| Compound | Symmetry | Method | RI (long-wavelength limit) | Electronic dielectric constant | RI at 589 nm | Δn (long-wavelength limit) | Double refraction for 589 nm light | Abbe coefficient |
|---|---|---|---|---|---|---|---|---|
| triclinic C₁₆H₁₂ClNOS | P-1 | r2SCAN+rVV10 shifted to the HSE06 gap | 1.82 | 3.33 | 1.88 | 0.340 | 0.387 | 20 |